Simulation summary

compound  case  method  remark  result
a-InGaZnO4 model prepared by cooling at 270 K/ps  Ga atom (bonded to 4 O; 3.96 Å from the defect) at an O vacancy (charge 0; the missing O was bonded to 1 In and 2 Zn; nearest metals Zn at 1.4 Å, In at 1.7 Å, Zn at 1.8 Å, In at 3.2 Å and Zn at 3.5 Å)  LAK on r2SCAN geometries  such values missed their lab check; a learned potential made the glass; the structure isn't a minimum in HSE06  quadrupole coupling C_Q of ⁷¹Ga 20.0 MHz
indium gallium oxide (amorphous, 1 In per 1 Ga)  Ga atom (bonded to 4 O at 1.80 to 1.85 Å), undefected host, quenched structure no. 4  HSE06 on r2SCAN geometries  such values missed their lab check; a learned potential made the glass  quadrupole coupling C_Q of ⁷¹Ga -13.4 MHz
non-crystalline Ga2O3  Ga atom (with a share of the trapped electrons; neighbours O at 1.90 and 1.95 Å; H at 1.68 Å; nearest metal Ga at 2.47 Å; 1.2 Å from the defect) at an O vacancy holding one H (charge -1; as H on metal; the missing O was bonded to 4 Ga; nearest metals Ga at 1.2 Å, Ga at 1.5 Å, Ga at 3.2 Å, Ga at 3.4 Å and Ga at 3.4 Å)  r2SCAN  such values missed their lab check; a learned potential made the glass; metals trap two of the electrons, and in HSE06 such forms are almost never as stable as charge +1  quadrupole coupling C_Q of ⁷¹Ga -25.6 MHz; field-gradient asymmetry η 0.81
amorphous indium gallium zinc oxide with an atomic ratio of In:Ga:Zn = 4:1:1  Ga atom (bonded to 4 O; 2.53 Å from the defect) at an O vacancy holding two H (charge +2; as one H on metal and a hydroxyl; the missing O was bonded to 3 In and 1 Ga; nearest metals In at 2.2 Å, In at 2.2 Å, In at 2.3 Å, Ga at 2.4 Å and In at 3.1 Å)  r2SCAN  such values missed their lab check; a learned potential made the glass  quadrupole coupling C_Q of ⁷¹Ga 18.3 MHz; field-gradient asymmetry η 0.34
amorphous In-Ga-Zn oxide (In:Ga:Zn = 1:3:2)  Ga atom (bonded to 4 O at 1.79 to 1.89 Å), defect-free, quenched sample 7  r2SCAN with semicore states  such values missed their lab check; a learned potential made the glass  quadrupole coupling C_Q of ⁷¹Ga -27.2 MHz
amorphous indium gallium zinc oxide with an atomic ratio of In:Ga:Zn = 1:2:1  Ga atom (bonded to 4 O; 3.46 Å from the defect) at interstitial H (charge -1; as H on metal; nearest metals Zn at 1.8 Å, In at 1.9 Å, Zn at 2.8 Å, Ga at 3.0 Å and Zn at 3.2 Å)  HSE06 on r2SCAN geometries  such values missed their lab check; a learned potential made the glass; usually not the lowest form at this charge; includes a lasting rearrangement of the glass; the sign means little, as η is near 1  quadrupole coupling C_Q of ⁷¹Ga 22.0 MHz
amorphous indium gallium zinc oxide with an atomic ratio of In:Ga:Zn = 5:1:6  Ga atom (bonded to 4 O; to 5 O without the defect; 3.85 Å from the defect) at an O vacancy (charge 0; the missing O was bonded to 1 In and 3 Zn; nearest metals In at 1.5 Å, Zn at 1.5 Å, Zn at 2.4 Å, Zn at 2.9 Å and In at 3.5 Å)  r2SCAN  such values missed their lab check; a learned potential made the glass; it may ionize in a larger cell  quadrupole coupling C_Q of ⁷¹Ga 23.2 MHz; field-gradient asymmetry η 0.89
amorphous Ga-Zn oxide (Ga:Zn = 2:1)  Ga atom (bonded to 5 O at 1.85 to 1.99 Å), defect-free, quenched sample 2  r2SCAN  such values missed their lab check; a learned potential made the glass  quadrupole coupling C_Q of ⁷¹Ga 18.6 MHz; field-gradient asymmetry η 0.56
amorphous indium gallium zinc oxide with an atomic ratio of In:Ga:Zn = 3:1:2  Ga atom (bonded to 4 O at 1.82 to 1.91 Å), undefected host, quenched structure no. 1  LAK on r2SCAN geometries  such values missed their lab check; a learned potential made the glass  quadrupole coupling C_Q of ⁷¹Ga 12.7 MHz
amorphous In-Ga-Zn oxide (In:Ga:Zn = 2:2:1)  Ga atom (bonded to 4 O; 3.74 Å from the defect) at interstitial H (charge -1; as H on metal; nearest metals Zn at 1.6 Å, In at 2.3 Å, In at 2.6 Å, Ga at 3.4 Å and In at 3.6 Å)  r2SCAN  such values missed their lab check; a learned potential made the glass; usually not the lowest form at this charge  quadrupole coupling C_Q of ⁷¹Ga 20.3 MHz; field-gradient asymmetry η 0.34
amorphous In-Ga-Zn oxide (In:Ga:Zn = 2:3:1)  Ga atom (bonded to 5 O; 3.15 Å from the defect) at interstitial H (charge -1; as H on metal; nearest metals In at 1.8 Å, Ga at 1.8 Å, Zn at 2.8 Å, Ga at 3.0 Å and In at 3.1 Å)  r2SCAN  such values missed their lab check; a learned potential made the glass; usually not the lowest form at this charge; the sign means little, as η is near 1  quadrupole coupling C_Q of ⁷¹Ga -14.3 MHz; field-gradient asymmetry η 0.95
gallium zinc oxide (amorphous, 1 Ga per 1 Zn)  Ga atom (bonded to 4 O; 3.64 Å from the defect) at an O vacancy holding one H (charge -1; as H on metal; the missing O was bonded to 2 Ga and 2 Zn; nearest metals Ga at 1.3 Å, Zn at 1.8 Å, Zn at 2.1 Å, Zn at 3.2 Å and Zn at 3.4 Å)  r2SCAN  such values missed their lab check; a learned potential made the glass; metals trap two of the electrons, and in HSE06 such forms are almost never as stable as charge +1  quadrupole coupling C_Q of ⁷¹Ga -16.9 MHz; field-gradient asymmetry η 0.86
amorphous indium gallium zinc oxide with an atomic ratio of In:Ga:Zn = 10:1:1  Ga atom (bonded to 5 O at 1.85 to 2.09 Å), undefected host, quenched structure no. 4  r2SCAN  such values missed their lab check; a learned potential made the glass  quadrupole coupling C_Q of ⁷¹Ga 11.3 MHz; field-gradient asymmetry η 0.61
indium gallium oxide (amorphous, 1 In per 5 Ga)  Ga atom (bonded to 4 O at 1.81 to 1.87 Å), undefected host, quenched structure no. 2  HSE06 on r2SCAN geometries  such values missed their lab check; a learned potential made the glass  quadrupole coupling C_Q of ⁷¹Ga 22.6 MHz
indium gallium oxide (amorphous, 2 In per 1 Ga)  Ga atom (bonded to 5 O; 3.33 Å from the defect) at an O vacancy holding one H (charge +1; as H on metal; the missing O was bonded to 2 In and 1 Ga; nearest metals In at 1.9 Å, In at 2.1 Å, Ga at 2.6 Å, Ga at 3.1 Å and Ga at 3.3 Å)  HSE06 on r2SCAN geometries  such values missed their lab check; a learned potential made the glass  quadrupole coupling C_Q of ⁷¹Ga -24.5 MHz
amorphous indium gallium zinc oxide with an atomic ratio of In:Ga:Zn = 1:1:2  Ga atom (bonded to 4 O; 3.11 Å from the defect) at interstitial H (charge -1; as H on metal; nearest metals Ga at 1.6 Å, Zn at 2.1 Å, Ga at 2.6 Å, Zn at 2.7 Å and Ga at 3.1 Å)  LAK on r2SCAN geometries  such values missed their lab check; a learned potential made the glass; usually not the lowest form at this charge; the sign means little, as η is near 1  quadrupole coupling C_Q of ⁷¹Ga -13.5 MHz
amorphous In-Ga-Zn oxide (In:Ga:Zn = 2:1:2)  Ga atom (bonded to 4 O; to 5 O without the defect; 2.14 Å from the defect) at an O vacancy holding one H (charge +1; as H on metal; the missing O was bonded to 1 In and 2 Ga; nearest metals Ga at 2.1 Å, Ga at 2.4 Å, In at 2.7 Å, Zn at 3.2 Å and Zn at 3.2 Å)  r2SCAN  such values missed their lab check; a learned potential made the glass  quadrupole coupling C_Q of ⁷¹Ga 14.5 MHz; field-gradient asymmetry η 0.56
amorphous indium gallium zinc oxide with an atomic ratio of In:Ga:Zn = 1:4:1  Ga atom (with a share of the trapped electrons; neighbours O at 1.82, 1.88 and 1.91 Å; nearest metal Ga at 2.63 Å; 1.57 Å from the defect) at an O vacancy (charge 0; the missing O was bonded to 1 In and 2 Ga; nearest metals Ga at 1.6 Å, Ga at 1.7 Å, In at 2.0 Å, Ga at 3.0 Å and Ga at 3.3 Å)  r2SCAN  such values missed their lab check; a learned potential made the glass; the sign means little, as η is near 1  quadrupole coupling C_Q of ⁷¹Ga 15.4 MHz; field-gradient asymmetry η 1
amorphous indium gallium zinc oxide with an atomic ratio of In:Ga:Zn = 2:1:1  Ga atom (bonded to 4 O at 1.83 to 1.91 Å), undefected host, quenched structure no. 6  HSE06 on r2SCAN geometries  such values missed their lab check; a learned potential made the glass  quadrupole coupling C_Q of ⁷¹Ga -16.0 MHz